[HSE06] La4Hf2TiO12 (#148): ΔH_mix relative to La4Ti3O12 (R-3) and La4Hf3O12 (R-3) = 13.43 meV/atom